Calculated properties

At the r2SCAN with HSE06 band edges level, a P-on-N substitution in beta-silicon nitride in P6₃/m, No. 176 (6h site at (0.33, 0.3, 0.25)) (remark: further charges may be stable) shows an emission linewidth at 300 K for electron capture by the +1 charge state of 0.71 eV. At the r2SCAN with HSE06 band edges level, a Sn-on-Ge antisite in ordered AgSn₀.₅Ge₀.₅S₂ in Pmn2₁, No. 31 shows a free-to-bound emission linewidth at 300 K (hole capture in charge state -2) of 0.46 eV. According to r2SCAN with HSE06 band edges, a F-on-Se substitution in ordered Mg₀.₄Zn₀.₆Se₀.₂S₀.₈ in I-4m2, No. 119 has a free-to-bound emission linewidth at 300 K (hole capture in charge state 0) of 0.60 eV. According to r2SCAN+rVV10 with HSE06 band edges, a F-on-O substitution in cesium peroxide (Cs₂O₂) in Immm, No. 71 (remark: further charges may be stable) has an emission linewidth at 300 K for electron capture by the 0 charge state of 0.52 eV. At the r2SCAN with HSE06 band edges level, a F monovacancy in Lu(SeO₃)F in P2₁/m, No. 11 (remark: further charges may be stable) shows a free-to-bound emission linewidth at 300 K (hole capture in charge state 0) of 0.65 eV. According to HSE, a Nb-on-Ti substitution in ordered Hf₀.₅Ti₀.₅O₂ in P-1, No. 2 (remark: further charges may be stable) has a free-to-bound emission linewidth at 300 K (hole capture in charge state 0) of 0.67 eV. According to r2SCAN+rVV10 with HSE06 band edges, a Dy-on-Sn substitution in ZrSnF₆ in P2/c, No. 13 has a free-to-bound emission linewidth at 300 K (hole capture in charge state 0) of 0.74 eV. At the r2SCAN with HSE06 band edges level, N on Se's site in Mg5Se4S in Immm (site 4j at 0.5 0 0.3) (remark: further charges may be stable) shows an emission linewidth at 300 K for electron capture by the 0 charge state of 0.58 eV. At the r2SCAN+rVV10 with HSE06 band edges level, N on O's site in Sr4As2O in I4/mmm (remark: further charges may be stable) shows an emission linewidth at 300 K for electron capture by the 0 charge state of 0.31 eV. According to r2SCAN+rVV10 with HSE06 band edges, Ho on Na's site in Cs2NaErCl6 in Fm-3m has a free-to-bound emission linewidth at 300 K (hole capture in charge state +1) of 0.46 eV. At the r2SCAN+rVV10 with HSE06 band edges level, La on Ba's site in Ba4TiSb4 in P42/nmc shows a free-to-bound emission linewidth at 300 K (hole capture in charge state 0) of 0.24 eV. At the r2SCAN with HSE06 band edges level, a Ge-on-As substitution in diarsenic pentoxide (As₂O₅) in P2₁2₁2₁, No. 19 (site at 0.12 0.65 0.9, multiplicity 4, Wyckoff letter a) shows an emission linewidth at 300 K for electron capture by the 0 charge state of 0.72 eV.